First-principles data

AgCs2Br3Cl (space group Amm2) by r²SCAN+rVV10 shifted to the HSE06 gap -> refractive index at long wavelengths 1.99, electronic permittivity 3.95, refractive index at 589 nm 1.81, birefringence at long wavelengths 0.534, birefringence at 589 nm 0.321, onset of direct absorption at 1 per μm 1.42 eV
SnCs2P2 (space group Ibam) by r²SCAN+rVV10 shifted to the HSE06 gap -> refractive index at long wavelengths 2.41, electronic permittivity 5.83, refractive index at 589 nm 2.68, birefringence at long wavelengths 0.267, birefringence at 589 nm 0.353, onset of direct absorption at 1 per μm 2.45 eV
VU2K3Te6 (space group C2/m) by r²SCAN+rVV10 shifted to the HSE06 gap -> refractive index at long wavelengths 3.09, electronic permittivity 9.53, refractive index at 589 nm 2.66, birefringence at long wavelengths 1.342, birefringence at 589 nm 0.267, onset of direct absorption at 1 per μm 0.62 eV
NiRe2O8·4H2O (space group P-1) by r²SCAN+U+rVV10 shifted to the HSE06 gap -> refractive index at long wavelengths 1.81, electronic permittivity 3.28, refractive index at 589 nm 1.85, birefringence at long wavelengths 0.047, birefringence at 589 nm 0.052, Abbe number 31
K4Nb2S11 (space group Pca21) by r²SCAN+rVV10 shifted to the HSE06 gap -> refractive index at long wavelengths 2.31, electronic permittivity 5.34, refractive index at 589 nm 2.53, birefringence at long wavelengths 0.073, birefringence at 589 nm 0.097, onset of direct absorption at 1 per μm 2.39 eV
BiAc2Na3S6 (space group C2/m) by r²SCAN+rVV10 shifted to the HSE06 gap -> refractive index at long wavelengths 2.38, electronic permittivity 5.67, refractive index at 589 nm 2.53, birefringence at long wavelengths 0.120, birefringence at 589 nm 0.147, Abbe number 12
ReNa3F8 (space group I4/mmm) by r²SCAN shifted to the HSE06 gap -> refractive index at long wavelengths 1.55, electronic permittivity 2.41, refractive index at 589 nm 1.57, birefringence at long wavelengths 0.001, birefringence at 589 nm 0.000, Abbe number 49
nickel(II) carbonate (NiCO3) (space group R-3c) by r²SCAN+U shifted to the HSE06 gap -> refractive index at long wavelengths 1.82, electronic permittivity 3.32, refractive index at 589 nm 1.85, birefringence at long wavelengths 0.223, birefringence at 589 nm 0.236, Abbe number 46; vs experiment: refractive index = 1.721 (calcite type, at 589 nm, along c)
AgB2O4 (space group I-42d) by r²SCAN shifted to the HSE06 gap -> refractive index at long wavelengths 2.07, electronic permittivity 4.27, refractive index at 589 nm 2.62, birefringence at long wavelengths 0.151, birefringence at 589 nm 0.615, onset of direct absorption at 1 per μm 2.08 eV
ordered Rb0.5Li0.5YSe2 (space group Cmcm) by r²SCAN+rVV10 shifted to the HSE06 gap -> refractive index at long wavelengths 2.35, electronic permittivity 5.53, refractive index at 589 nm 2.51, birefringence at long wavelengths 0.050, birefringence at 589 nm 0.075, onset of direct absorption at 1 per μm 2.80 eV
Ru2Fe2Sr8O13 (space group C2/m) by r²SCAN+U shifted to the HSE06 gap -> refractive index at long wavelengths 2.24, electronic permittivity 5.03, refractive index at 589 nm 2.45, birefringence at long wavelengths 0.248, birefringence at 589 nm 0.391, onset of direct absorption at 1 per μm 2.71 eV
FeZnF4 (space group Cmmm) by r²SCAN+U shifted to the HSE06 gap -> refractive index at long wavelengths 1.54, electronic permittivity 2.36, refractive index at 589 nm 1.55, birefringence at long wavelengths 0.024, birefringence at 589 nm 0.025, Abbe number 63
Ni2V2O7 (space group P21/c) by r²SCAN+U shifted to the HSE06 gap -> refractive index at long wavelengths 2.21, electronic permittivity 4.87, refractive index at 589 nm 2.30, birefringence at long wavelengths 0.090, birefringence at 589 nm 0.106, Abbe number 18
bismuth selenide chloride (BiSeCl) (space group Pnma) by r²SCAN shifted to the HSE06 gap + SOC -> refractive index at long wavelengths 3.02, electronic permittivity 9.12, refractive index at 589 nm 3.60, birefringence at long wavelengths 0.338, birefringence at 589 nm 0.621, onset of direct absorption at 1 per μm 1.93 eV
Na3GaSe3 (space group P21/c) by r²SCAN+rVV10 shifted to the HSE06 gap -> refractive index at long wavelengths 2.14, electronic permittivity 4.59, refractive index at 589 nm 2.26, birefringence at long wavelengths 0.040, birefringence at 589 nm 0.048, Abbe number 13
hafnium trisulphide (HfS3) (space group P21/m) by r²SCAN+rVV10 shifted to the HSE06 gap -> refractive index at long wavelengths 2.70, electronic permittivity 7.27, refractive index at 589 nm 2.92, birefringence at long wavelengths 0.285, birefringence at 589 nm 0.348, onset of direct absorption at 1 per μm 2.38 eV